Crystal & System & Theory & Remark & Result \\
\hline
an O vacancy in amorphous In-Ga oxide (In:Ga = 3:1) & mean over samples & r²SCAN & a learned potential made the glass; not checked against measurements; the RPA puts such levels lower in energy; some of its traps are shallow in r2SCAN, and may ionise in a larger cell & energy separation E_C − E_T for the +2/0 transition between the lowest-energy sites of the two charge states -0.66 eV \\
substitutional nitrogen impurity (N_O) in amorphous In-Ga-Zn-O of composition In:Ga:Zn = 1:4:1 & at an O site originally bonded to Ga at 1.85 Å, Ga at 1.90 Å, Ga at 2.13 Å, Zn at 2.20 Å & HSE06 & a learned potential made the glass; not checked against measurements, and a related check on crystals missed; the RPA puts such levels lower in energy; one site in one model; includes a lasting rearrangement of the glass & (-/+) level's depth below the conduction band minimum 0.85 eV \\
a-In-Ga-Zn-O (In:Ga:Zn = 1:3:6) containing an O_i defect & at a site where it rests at charge 0 as a peroxide ion, with O bonded to Ga at 1.95 Å, Zn at 2.00 Å, Zn at 2.23 Å, and O bonded to In at 2.31 Å, In at 2.36 Å & r²SCAN & a learned potential made the glass; not checked against measurements, and a related check on crystals missed; a single hole may be bound too weakly; one site in one model & (-/0) level's depth below the conduction band minimum 0.80 eV; (-/0) level relative to the valence band maximum 0.60 eV \\
H_O in a-GaZnO (Ga:Zn = 1:5) & mean over sites & HSE06 & a learned potential made the glass; not checked against measurements; the RPA puts such levels lower in energy; some of its traps are shallow in r2SCAN, and may ionise in a larger cell & (-/+) level's depth below the conduction band minimum -0.56 eV; (+1/-1) charge transition level below the conduction band minimum, after any downhill hop in each charge state -0.63 eV \\
self-trapped-hole peroxide state (q = +2) in a-In-Ga-Zn-O with In:Ga:Zn = 3:1:1 & on atoms within a few Å of an O site at the top of the valence band, originally bonded to Zn at 1.96 Å, In at 1.99 Å, In at 2.23 Å & r²SCAN & a learned potential made the glass; not checked against measurements, and a related check on crystals missed; one site in one model; the holes would rather be in the valence band & (0/2+) level's depth below the conduction band minimum 1.17 eV; (0/2+) level relative to the valence band maximum -0.03 eV \\
interstitial O2 molecule in a-InGaO with In:Ga = 1:2 & mean over sites beside voids & HSE06 & a learned potential made the glass; not checked against measurements, and a related check on crystals missed & (2-/0) level's depth below the conduction band minimum 0.80 eV; (-/0) level's depth below the conduction band minimum 0.96 eV; (2-/-) level's depth below the conduction band minimum 0.63 eV \\
interstitial H in amorphous InGaZnO4 & mean over sites & DD-PBE0 & a learned potential made the glass; not checked against measurements & (+1/-1) transition level below the conduction band minimum (only hydride configurations counted for charge -1) -0.50 eV \\
substitutional fluorine impurity (F_O) in amorphous In-Ga-Zn-O of composition In:Ga:Zn = 3:2:1 & at an O site originally bonded to Ga at 1.91 Å, In at 2.17 Å, In at 2.21 Å, Zn at 2.24 Å & HSE06 & a learned potential made the glass; not checked against measurements; one site in one model & (-/+) level's depth below the conduction band minimum -1.00 eV \\
oxygen vacancy in amorphous Ga–Zn–O (Ga:Zn = 1:1) & mean over samples & r²SCAN & a learned potential made the glass; not checked against measurements; the RPA puts such levels lower in energy & energy separation E_C − E_T for the +2/0 transition between the lowest-energy sites of the two charge states -0.16 eV \\
oxygen vacancy in amorphous In–Zn–O (In:Zn = 1:2) & 156-atom sample no. 2 & DD-PBE0 & a learned potential made the glass; not checked against measurements; corrected for the glass's own relaxation & energy separation E_C − E_T for the +2/0 transition between the lowest-energy sites of the two charge states -0.07 eV \\
a-In-Ga-Zn-O (In:Ga:Zn = 3:1:2) containing an O_i defect & at a site where it rests at charge 0 as a peroxide ion, with O bonded to In at 2.12 Å, In at 2.20 Å, and O bonded to Zn at 2.03 Å, In at 2.19 Å, In at 2.27 Å & DD-PBE0 & a learned potential made the glass; not checked against measurements, and a related check on crystals missed; a single hole may be bound too weakly; one site in one model & (-/0) level's depth below the conduction band minimum 0.99 eV; (2-/-) level's depth below the conduction band minimum 1.17 eV; (-/0) level relative to the valence band maximum 2.02 eV; (2-/-) level relative to the valence band maximum 1.85 eV \\
interstitial O in amorphous In-Ga-Zn oxide (In:Ga:Zn = 2:1:2) & at a site where it rests at charge 0 as a peroxide ion, with O bonded to Zn at 2.10 Å, In at 2.20 Å, In at 2.21 Å, and O bonded to In at 2.28 Å, In at 2.41 Å, In at 2.51 Å & HSE06 & a learned potential made the glass; not checked against measurements, and a related check on crystals missed; a single hole may be bound too weakly; one site in one model & (-/0) level's depth below the conduction band minimum 0.29 eV; (2-/-) level's depth below the conduction band minimum 1.49 eV; (-/0) level relative to the valence band maximum 2.11 eV; (2-/-) level relative to the valence band maximum 0.91 eV \\